[r2SCAN+rVV10] bare monoclinic HfO2(001), surface Hf atom (bonded to 6 O, and to O of the adsorbate; 1.2 Å below the adsorbate-free surface's top heavy atom) beside intact adsorbed HCOOH, coverage 0.95 per nm² (remark: the surface is metastable, as it has a lower form; at best metastable, as a reacted form is lower; a bond of the surface opens): distance from Hf to its nearest bonded O neighbour = 1.99 Å, longest Hf–O bond = 2.31 Å, bond length between surface Hf and adsorbate O = 2.28 Å